When CH3CCHC(CH3)O* + O* -> CH3CCHC(CH2)O* + OH* on Mo (110) is calculated with optB88-vdW//rev-vdW-DF2 (remark: not checked against measurements), the reaction energy at infinite separation of the adsorbed species is 0.64 eV. When the reaction Ni(CH2CHCH2)(Cp)* + H* → Ni(Cp)* + CH3CHCH2* on Ni/Si-terminated NiSi(111) is calculated with rev-vdW-DF2 (remark: this method puts whole depositions too far uphill), the reaction energy at infinite separation of the adsorbed species is -2.06 eV. When conversion of the ring species cyclo[C(CHC)CH(O)CHCHCHCH]* to cyclo[C(CHC)CH(O)CHCCHCH]* with release of H* onto Ru(10-11) is calculated with rev-vdW-DF2 (remark: not checked against measurements), the reaction energy at infinite separation of the adsorbed species is -0.06 eV. We ran r²SCAN+rVV10//rev-vdW-DF2 on dissociation of adsorbed SiBr3Cl into SiBr3* and Cl* on Si-terminated C54 TiSi2(111) (remark: not checked against measurements) and found that its reaction energy at infinite separation of the adsorbed species is -0.75 eV. We ran rev-vdW-DF2//r²SCAN+rVV10 on the reaction Mo(NtBu)2(NMe2)2 → Mo(NtBu)2(NMe2)* + NMe2* (Mo(NtBu)2(NMe2)2 = bis(tert-butylimido)bis(dimethylamido)molybdenum) at a full inhibitor layer of ethanol (bound by EtOH → C2H5O* + ½ H2; 6.7 per nm²) on bare W(110) (1.48 nm² cell) (remark: not checked against measurements; a product has no bond to the surface, and might desorb; the inhibitors move aside, over an unknown barrier) and found that its energy of the adsorbed products relative to the separated reactants is 1.67 eV. When the surface reaction CH2CHCHCH2O_ads → CH2CHCHCH2_ads + O_ads on single-crystal Ir(211) is calculated with optB88-vdW//rev-vdW-DF2 (remark: not checked against measurements), the reaction energy at infinite separation of the adsorbed species is -0.79 eV. We ran HSE06-D3(BJ)//r²SCAN+rVV10 on the reaction [C4H9O3P]H* + MoCl5 → [C4H9O3P]MoCl4* + HCl at a full inhibitor layer of butylphosphonic acid (bound by BuPO3H2 + OH* → PC4H10O3* + H2O; 0.7 per nm²) on methylated amorphous SiO2 (a model of SiOCH), with 2.8 Si-CH3 and 1.4 OH per nm² (1.45 nm² cell) (remark: not checked against measurements; a chelated product may be lower; one patch of a glass that a learned potential made; the slab may have a lower form) and found that its energy of the adsorbed products relative to the separated reactants is -0.72 eV and its energy of the separated products relative to the separated reactants is -0.14 eV. We ran optB88-vdW//rev-vdW-DF2 on the Rh(C2H4)Cl2* fragmentation step giving RhCl2* + C2H4* on an Rh(111) slab (remark: this method puts whole depositions too far uphill) and found that its reaction energy at infinite separation of the adsorbed species is -0.01 eV. When the reaction NH3* → NH2* + H* on Al-terminated θ-CuAl2(001) is calculated with optB88-vdW//rev-vdW-DF2 (remark: not checked against measurements), the reaction energy at infinite separation of the adsorbed species is -0.52 eV. We ran PBE0-D3(BJ) on r²SCAN+rVV10 geometries on the reaction Si-O + HF → Si-F + H-O of one molecule with one Si-O bond in non-crystalline SiOₓ of composition x = 1.75 (Si40O70 cell) (one bond selected for low E_product, r = 1.63 Å, θ(Si–O–Si) = 139°, nearest neighbors of attacked Si: 4 O, of leaving O: 2 Si) (remark: the same calculation in r2SCAN+rVV10 missed its lab check on reaction energies; the glass is a bond-switching model) and found that its E(product) − E(empty glass) − E(free molecule) is -0.88 eV. We ran rev-vdW-DF2 on the reaction NO* → N* + O* on Mo/N-terminated β-Mo2N(001) (remark: not checked against measurements) and found that its reaction energy at infinite separation of the adsorbed species is -1.80 eV. When HfCl2* → HfCl* + Cl* on Hf/N-terminated HfN(100) is calculated with optB88-vdW//rev-vdW-DF2 (remark: this method puts whole depositions too far uphill; the program warned about an electronic state), the reaction energy at infinite separation of the adsorbed species is 0.91 eV. When the reaction N-H* + MoCp2H2 → N-MoH(C5H5)2* + H2 (MoCp2H2 = bis(cyclopentadienyl)dihydridomolybdenum) on amorphous Si3N4 film surface with NH2 and NH site densities of 4.3 and 4.3 nm⁻², respectively (supercell area of 1.16 nm²) is calculated with r²SCAN+rVV10 (remark: not checked against measurements; its edge-sharing tetrahedra may be unusually reactive; one patch of a glass that a learned potential made; the slab has a lower form), the energy of the adsorbed products relative to the separated reactants is 0.03 eV, the energy of the separated products relative to the separated reactants is 0.14 eV, the ΔE, separated reactants → separated products, annealed surface is -0.03 eV and the desorption energy of the gaseous by-product is 0.11 eV. We ran PBE0-D3(BJ) on r²SCAN+rVV10 geometries on the reaction Y-O + HF → Y-F + H-O of one molecule with one Y-O bond in amorphous Y2O3 (at one 3.91 Å bond picked for a low transition state, with the attacked Y bonded to 5 O, and the leaving O to 3 Y at angles of 81°, 89° and 136° to the bond) (remark: the same calculation in r2SCAN+rVV10 missed its lab check on reaction energies; a learned potential made the glass; other bonds change too; the search is unsure in glasses with a metal; the molecule falls apart with no barrier; the attacked bond doesn't fully break; counted from a lower form of the glass) and found that its E(product) − E(empty glass) − E(free molecule) is -1.95 eV. When the reaction Si-CH3 + NH3 → Si-NH2 + CH4 of one molecule with one Si-CH3 bond in hydrogenated amorphous silicon carbonitride (SiCN:H) with 39% H (modelled as Si36N22C28H54) (at one 1.86 Å bond picked for a low transition state, with the attacked Si bonded to 2 N and 2 C, and the leaving C to 3 H and 1 Si at angles of 110°, 111° and 112° to the bond) is calculated with PBE0-D3(BJ) on r²SCAN+rVV10 geometries (remark: the same calculation in r2SCAN+rVV10 missed its lab check on reaction energies; the glass is a bond-switching model), the ΔE_r (free gas + empty glass → reacted glass + free gaseous byproduct, < 0 if favorable) is -0.62 eV. We ran rev-vdW-DF2 on IrH(CO)3* → Ir(CO)3* + H* on Al/Ir-terminated IrAl(110) (remark: this method puts whole depositions too far uphill) and found that its reaction energy at infinite separation of the adsorbed species is -0.60 eV.